DFT results

With r2SCAN meta-GGA, we obtain for orthorhombic Ag3TeF8 (C222) a volume per atom of 18.6 Å³ per atom.